First-principles data

| compound | case | functional | remark | result |
|---|---|---|---|---|
| the Σ3 (77-8)/(-1-14)[1-10] asymmetric tilt grain boundary in bcc Ta | - | PBEsol + spin-orbit coupling + Landauer transport | the same calculation in r2SCAN missed its lab check | RA 0.445 fΩ m²; average probability that an electron coming from the (778̄) grain is reflected 43.6 %; average probability that an electron coming from the (1̄1̄4) grain is reflected 44.7 %; ballistic Landauer conductance per unit area 0.9914 ×10¹⁵ S/m² |
| amorphous SiO₂ surface with 4.1 OH groups per square nanometer | reaction O-H* + SiMe(OMe)3 → O-SiMe(OMe)2* + MeOH (first ligand exchange), 1.45 nm² surface cell | transition-state theory on HSE06-D3(BJ)//r2SCAN+rVV10 | r2SCAN+rVV10 missed its lab check on barriers; one patch of a glass that a learned potential made | log10 k for the surface reaction of the adsorbed reactant (k in s⁻¹, 100 °C) -5.3; log10 k for the surface reaction of the adsorbed reactant (k in s⁻¹, 200 °C) -1.7; log10 k for the surface reaction of the adsorbed reactant (k in s⁻¹, 300 °C) 0.7; log10 k for the surface reaction of the adsorbed reactant (k in s⁻¹, 400 °C) 2.4 |
| vacancy of oxygen at the 180-degree domain wall on (100) in polar orthorhombic (Pca21) HfO₂ | tetragonal order retained and polar layers in registry across the DW, defect charge +2, site (0.25, 0.25, 0.25) of the nonpolar reference cell, O site coordination 4, 1 defect/51 Å² of DW, DW propagation by intra-tetrahedral O displacement | PBEsol on r2SCAN+rVV10 geometries | not checked against measurements; depends on the cell's width | Eb of the pristine domain wall (same wall area) 0.321 eV |
| yttrium-doped ZrO₂ in the polar Pca2_1 phase, Y on 6.25% of cation sites with compensating V_O on 1.56% of O sites | ε = 0% (biaxial), (001) film, Zr₃₀Y₂O₆₃ SQS supercell, uniform P reversal, spacer and polar layers trading places | r²SCAN | the same calculation in r2SCAN+rVV10 missed its lab check; real films switch at far lower fields | intrinsic coercive field for forward switching, from the steepest slope of the energy path 7.3 MV/cm; ideal coercive field from the steepest point of the switching energy profile, backward 5.0 MV/cm |
| substitutional Cl on the Al site at the RuAl(110)/Ti(0001) coincidence interface | solute replaces Al, solute–interface distance 0.6 Å, concentration 1 atom per 1.26 nm², surface meshes matched 10:18, azimuthal rotation 5.3°, epitaxial strains in Ti of -2.2% and -4.2% | r²SCAN | not checked against measurements; an idealized interface, with no sites tried inside the Ti | ΔE_seg from a substitutional site in bulk RuAl (negative = attractive) -1.18 eV |
| one Bi atom on free-standing monolayer 1T-SnS2 with one S vacancy in the upper face | where it lands from below | r2SCAN+rVV10 | - | electrons lost by Bi according to Bader charge analysis 1.19 e; Bi magnetic moment (Hirshfeld) 0.04 μ_B; net magnetic moment (spin) 1 μ_B; shortest bismuth–sulfur distance 2.50 Å |
| wet-etch step in which HF(aq) cleaves the Ga-O bond of Ga(OH)₂(H₂O)-OIn(OH)₂(H₂O) (a cluster standing in for IGZO, ITO or another oxide of In, Ga, Zn or Sn) | 3 additional explicit water molecules, 1 M etchant, pathway in which the metal first binds the incoming group | r2SCAN-D4/SMD//B3LYP-D4 | this method missed its lab check; the change with temperature is unreliable; the metal has fewer neighbors than in many solids, so may react far more easily than its film; the metal may hold too few waters; ωB97M-V's barriers on metals are below measured ones; forms with a further bridge, which can be much lower, were left out | log10 k (Eyring, per bond, k in s⁻¹, 80 °C, 1 M etchant) 8.5 |
| polar orthorhombic (Pca21) ZrO2 with Si on 6.25% of the cation sites | (111) film at +1% biaxial strain, one quasi-random Zr30Si2O64 cell, uniform polarization reversal through the tetragonal structure | r2SCAN+rVV10 | the polar phase is strongly distorted | V‡ per cation site 33.72 Å3; theoretical bandgap energy (at the transition state) 4.47 eV |